Calculated properties

According to r2SCAN meta-GGA, interstitial N at the coincidence interface of RuAl(110) with Ti-terminated TiN(111) (Γ = 1/1.64 atoms/nm², 13:21 interface supercell, twisted by 11.3°, TiN lattice strained 1.7% and -1.2%) (remark: not checked against measurements; an idealized interface, with no sites tried inside the TiN; the conductor would break within itself first) has an interstitial-solute segregation energy to the TiN fracture surface from bulk RuAl (negative for favorable segregation) of -3.07 eV. According to HSE06 hybrid DFT, polar orthorhombic (Pca21) Hf0.5Zr0.5O2 with S on 6.25% of the anion sites (zero stress, one Hf16Zr16O60S4 special quasirandom structure (SQS)) (remark: not checked against measurements) has an a of 5.328 angstrom, a b-axis length of 5.092 angstrom and a c-axis length of 5.121 angstrom.